| formula | space group | method | calculated widest gap in the density of states around EF [eV] | calculated HOMO-LUMO gap [eV] |
|---|---|---|---|---|
| indium gallium aluminum phosphide InGaAlP3 | Pm | PBEsol | 1.363 | 1.363 |